Compound & Symmetry & System & Method & Sharvin conductance per unit area through the (001) plane [×10¹⁵ S/m²] & Sharvin conductance per unit area through the (100) plane [×10¹⁵ S/m²] & Sharvin conductance per unit area through the (110) plane [×10¹⁵ S/m²] & Sharvin conductance per unit area through the (101) plane [×10¹⁵ S/m²] & Sharvin conductance per unit area through the (111) plane [×10¹⁵ S/m²] \\
\hline
Hf2Ni2Sn & P42/mnm & r2SCAN structure & HSE & 0.278 & 0.210 & 0.201 & 0.256 & 0.244 \\